Computed values

r2SCAN+rVV10 gives the reaction Zn(C2H5)2(g) + H* → ZnC2H5* + C2H6(g) (exchange with a surface group; the molecule's C atom bonds to the surface group's H atom, and the rest of the molecule stays on the surface) at a surface N adatom on GaN(0001)-2×2, N adatom structure, H-covered (surface cell area 1.05 nm²) a zero-point correction to Ea from the adsorbed state of -0.12 eV, a zero-point vibrational contribution to the energy of the activated complex, relative to the separated reactants of -0.12 eV, a zero-point correction to E_ads before reaction of 0.00 eV and a ZPE(separated products) − ZPE(separated reactants) of 0.02 eV. r2SCAN+rVV10//rev-vdW-DF2 gives SiHCl3(ads) → SiHCl2(ads) + Cl(ads) on Si-terminated CoSi2(111), iPr-amd-precovered at 1.3 nm⁻² (1.49 nm² cell, iPr-amd: N,N'-diisopropylacetamidinate) (remark: not checked against measurements) a ΔEr (each adsorbed species calculated separately) of -1.27 eV.